Computed values

formula	case	method	remark	result
reaction Mo((CH3)3CN)2(N(CH3)2)(NH)* → Mo((CH3)3CN)2(N(CH3)2)N* + H* on Mo/N-terminated β-Mo2N(001)	-	optB88-vdW//rev-vdW-DF2	this method puts whole depositions too far uphill; the program warned about an electronic state	surface reaction energy ΔE, each adsorbate in its own cell 0.14 eV
the reaction Ti(CH3NCH2)* → Ti* + CH3NCH2* on Al-terminated Al3Ti(110)	-	optB88-vdW//rev-vdW-DF2	this method puts whole depositions too far uphill	surface reaction energy ΔE, each adsorbate in its own cell 1.13 eV
decomposition of adsorbed Mo(PF2)(PF3)2 to adsorbed Mo(PF2)(PF3) and adsorbed PF3 on the Mo(110) surface	-	rev-vdW-DF2	this method puts whole depositions too far uphill	surface reaction energy ΔE, each adsorbate in its own cell -0.74 eV
phosphosilicate glass (PSG) with P:Si = 1:8 (Si32P4O74 model)	reaction Si-O + HF → Si-F + H-O of one molecule with one Si-O bond, one scissile bond of 1.62 Å selected for a low-lying transition state, with 4 O around the target Si and 2 Si around the leaving O, whose other bond is at 132° to it	r²SCAN+rVV10	this method missed its lab check on reaction energies; the glass is a bond-switching model	reaction energy ΔE referenced to the isolated molecule and the bare glass, negative if favorable -0.64 eV
Si0.5Ge0.5(100)-(2×1), with one F on each dimer atom	etch step (*Ge)2SiF2 + F2(g) → (*Ge)SiF3 + *GeF (F2 breaking the Si-Ge back bond; once the site has reacted with 1 F2), at a site where one Si atom starts bonded to F at 1.58, F at 1.59, Ge at 2.37, Ge at 2.37 Å, 1.22 nm² cell	ωB97M-V//r²SCAN+rVV10	not checked against measurements; one random arrangement of the alloy	ΔE from the separated reactants to the product -7.15 eV; lowest reaction energy found among the sites, separated reactants to product -7.28 eV
the reaction NH2NH* → NH2* + NH* on W(110)	-	RPBE//rev-vdW-DF2	not checked against measurements	surface reaction energy ΔE, each adsorbate in its own cell -2.35 eV
borosilicate glass with an atomic ratio B:Si = 4:15 (modeled as Si30B8O72)	reaction Si-O + HF → Si-F + H-O of one molecule with one Si-O bond, one typical bond, r = 1.63 Å, θ(Si–O–Si) = 124°, nearest neighbors of attacked Si: 4 O, of leaving O: 2 Si	r²SCAN+rVV10	this method missed its lab check on reaction energies; the glass is a bond-switching model	reaction energy ΔE referenced to the isolated molecule and the bare glass, negative if favorable -0.14 eV
reaction Hf(N(CH3)2)2(NH2)* → Hf(N(CH3)2)(NH2)* + N(CH3)2* on Hf/N-terminated HfN(100)	-	rev-vdW-DF2	this method puts whole depositions too far uphill; the program warned about an electronic state	surface reaction energy ΔE, each adsorbate in its own cell 0.19 eV
reaction N2H4* → NH2NH* + H* on Ru(0001) precovered with 0.6 cymene per nm²	1.59 nm² cell, cymene: p-cymene	RPBE//rev-vdW-DF2	not checked against measurements	surface reaction energy ΔE, each adsorbate in its own cell -0.65 eV
CH3CH2CH2N(CH3)CH3* dissociation to CH3CHCH2N(CH3)CH3* + H* on the NiSi(111) surface exposing both Ni and Si	-	RPBE//rev-vdW-DF2	not checked against measurements	surface reaction energy ΔE, each adsorbate in its own cell -0.36 eV
conversion of adsorbed CHCHCHCHC(C)O and adsorbed oxygen into adsorbed CCHCHCHC(C)O and adsorbed OH on Ir(211)	-	r²SCAN+rVV10//rev-vdW-DF2	not checked against measurements	surface reaction energy ΔE, each adsorbate in its own cell 0.18 eV
splitting of adsorbed CH3C(CH3)N into adsorbed CH3C(CH2)N and one hydrogen adatom on the silicon-terminated (10-11) plane of hexagonal MoSi2	-	rev-vdW-DF2	not checked against measurements	surface reaction energy ΔE, each adsorbate in its own cell 0.09 eV
carbon-bridged OSG (SiCOH) with bridging CH2:O = 1:3 (model Si32C16O48H32)	reaction Si-O + H2 → Si-H + H-O of one molecule with one Si-O bond, scission of a representative 1.62 Å bond, with 3 O and 1 C around the attacked silicon and 2 Si subtending 138° at the leaving oxygen	rev-vdW-DF2 on r²SCAN+rVV10 geometries	the same calculation in r2SCAN+rVV10 missed its lab check on reaction energies; the glass is a bond-switching model	reaction energy ΔE referenced to the isolated molecule and the bare glass, negative if favorable 1.81 eV
SiH4* dissociation to SiH3* + H* on Cl/Rh(111) with 7.0 Cl atoms/nm²	1.01 nm² of surface per periodic cell	rev-vdW-DF2	not checked against measurements; an adsorbed state may be short-lived; it may split as it lands	surface reaction energy ΔE, each adsorbate in its own cell -0.14 eV
the reaction AlH* → Al* + H* on Al/Ni-terminated NiAl(110)	-	rev-vdW-DF2	this method puts whole depositions too far uphill	surface reaction energy ΔE, each adsorbate in its own cell 0.31 eV
methylated amorphous SiO2 with 2.8 Si-CH3/nm² and 1.4 OH/nm² (model of SiOCH)	reaction O-H* + AsH3 → O-AsH2* + H2, cell footprint 1.45 nm²	ωB97M-V//r²SCAN+rVV10	not checked against measurements; one patch of a glass that a learned potential made; the slab may have a lower form	ΔE, separated reactants → adsorbed products 0.22 eV; ΔE_rxn (separated reactants → separated products) 0.29 eV; E_des of the gaseous product 0.06 eV